First-principles data

1. Nb3ReSe8 (#8), two-dimensional crystal, 1-layer: mBEEF (remark: doubtful: it includes the strain energy of another functional's geometry) ΔH_f -0.7 eV per atom
2. CaPdSeO6 (P312), (11-20) surface, 5.0 Å film: HSE06 hybrid DFT computed band gap 2.4 eV